transition-state theory on r2SCAN+rVV10 with PBEsol's prefactor gives an isolated Cr adatom at the A-type step (square microfacet) of Pt(111) (remark: this method missed its lab check on barriers; the slab's magnetism may be an artefact) a rate per path of hopping along the step's foot (25 °C) of 1200 s⁻¹, a rate per path of hopping along the step's foot (100 °C) of 110000 s⁻¹, a rate per path of hopping along the step's foot (250 °C) of 1.8e+07 s⁻¹ and a rate per path of hopping along the step's foot (400 °C) of 3.2e+08 s⁻¹.
transition-state theory on r2SCAN+rVV10 predicts that an isolated Ag adatom at the A-type step (square microfacet) of Au(111) (remark: this method missed its lab check on barriers) has a rate per path of hopping along the step's foot (25 °C) of 1.3e+06 s⁻¹, a rate per path of hopping along the step's foot (100 °C) of 2.5e+07 s⁻¹, a rate per path of hopping along the step's foot (250 °C) of 7.1e+08 s⁻¹ and a rate per path of hopping along the step's foot (400 °C) of 4.6e+09 s⁻¹.
transition-state theory on RPBE with PBEsol's prefactor gives a Hf monomer at a close-packed step on Rh(100) (remark: the same calculation in r2SCAN+rVV10 missed its lab check on barriers) a rate per path of hopping along the step's foot (25 °C) of 200 s⁻¹, a rate per path of hopping along the step's foot (100 °C) of 22000 s⁻¹, a rate per path of hopping along the step's foot (250 °C) of 4.5e+06 s⁻¹ and a rate per path of hopping along the step's foot (400 °C) of 8.7e+07 s⁻¹.
transition-state theory on PBEsol with r2SCAN+rVV10's prefactor predicts that an isolated Al adatom at the A-type step (square microfacet) of Re(0001) (remark: the same calculation in r2SCAN+rVV10 missed its lab check on barriers) has a rate per path of hopping along the step's foot (25 °C) of 430 s⁻¹, a rate per path of hopping along the step's foot (100 °C) of 48000 s⁻¹, a rate per path of hopping along the step's foot (250 °C) of 1e+07 s⁻¹ and a rate per path of hopping along the step's foot (400 °C) of 2e+08 s⁻¹.
transition-state theory on PBEsol predicts that Ta/Pd(111) (single adatom, B step, triangular microfacet) (remark: the same calculation in r2SCAN+rVV10 missed its lab check on barriers; the adatom is metastable, as it's lower once it enters or rearranges the surface; the program warned about an electronic state; the prefactor is assumed, and may be tenfold off) has a rate per path of hopping along the step's foot (25 °C) of 3e+06 s⁻¹, a rate per path of hopping along the step's foot (100 °C) of 6.9e+07 s⁻¹, a rate per path of hopping along the step's foot (250 °C) of 2.7e+09 s⁻¹ and a rate per path of hopping along the step's foot (400 °C) of 2.2e+10 s⁻¹.